Computed values

Zr4N5 (space group I4/m); MS0 (remark: doubtful: it includes the strain energy of another functional's geometry); formation enthalpy -1.7 eV per atom
Nb3ReSe8 (space group Cm, No. 8); HSE06+D3(BJ) (remark: doubtful: it includes the strain energy of another functional's geometry); formation enthalpy -0.9 eV per atom